Computed values

monoclinic Y₄N₂STeSe (Cm) | HSE06 (remark: doubtful: it includes the strain energy of another functional's geometry) | E_mix (ref. Y₄N₂STe₂ and Y₄N₂SSe₂, both C2/m): 7.785 meV atom⁻¹